Within DFT (r2SCAN), Mn2FeInC (P4/mmm) is found to have an average QTAIM charge of Mn of 0.72 e, an average QTAIM charge of Fe of 0.40 e, an average QTAIM charge of In of -0.20 e and an average QTAIM charge of C of -1.63 e.
YRh2B (P6_222) was studied in DFT (r2SCAN), where its average QTAIM charge of Y equals 1.77 e, its average QTAIM charge of Rh equals -0.83 e and its average QTAIM charge of B equals -0.10 e.
Fe3Pd (P4/mmm) was studied in DFT (r2SCAN), where its average QTAIM charge of Fe equals 0.22 e and its average QTAIM charge of Pd equals -0.65 e.
Within DFT (r2SCAN), LaScCu2Ge2 (P-3m1) is found to have an average QTAIM charge of La of 1.50 e, an average QTAIM charge of Sc of 1.57 e, an average QTAIM charge of Cu of -0.44 e and an average QTAIM charge of Ge of -1.10 e.
Ba6Au3F (Cmc2_1) was studied in DFT (r2SCAN), where its average QTAIM charge of Ba equals 1.08 e, its average QTAIM charge of Au equals -1.85 e and its average QTAIM charge of F equals -0.92 e.
Within DFT (r2SCAN), Ba2In2Ge (C2/m) is found to have an average QTAIM charge of Ba of 1.20 e, an average QTAIM charge of In of -0.65 e and an average QTAIM charge of Ge of -1.11 e.
Within DFT (r2SCAN), Hf2PdCu3Al2 (P3m1) is found to have an average QTAIM charge of Hf of 1.65 e, an average QTAIM charge of Pd of -1.99 e, an average QTAIM charge of Cu of -1.33 e and an average QTAIM charge of Al of 1.35 e.
Na3Co(AsO4)(CO3) (P21) was studied in r2SCAN+U, where its average QTAIM charge of Na equals 0.89 e, its average QTAIM charge of Co equals 1.44 e, its average QTAIM charge of C equals 2.34 e, its average QTAIM charge of As equals 2.80 e and its average QTAIM charge of O equals -1.32 e.
Sr2AuIn7 (P-4m2) was studied in DFT (r2SCAN), where its average QTAIM charge of Sr equals 1.42 e, its average QTAIM charge of Au equals -1.04 e and its average QTAIM charge of In equals -0.26 e.
Ba3GeI2 (Fddd) was studied in r2SCAN+rVV10, where its average QTAIM charge of Ba equals 1.28 e, its average QTAIM charge of Ge equals -2.15 e and its average QTAIM charge of I equals -0.85 e.
KS2F9 (P-1) was studied in r2SCAN+rVV10, where its average QTAIM charge of K equals 0.92 e, its average QTAIM charge of S equals 2.57 e and its average QTAIM charge of F equals -0.67 e.
Within r2SCAN+U, SrZnMnF6 (P312) is found to have an average QTAIM charge of Sr of 1.75 e, an average QTAIM charge of Zn of 1.51 e, an average QTAIM charge of Mn of 1.64 e and an average QTAIM charge of F of -0.82 e.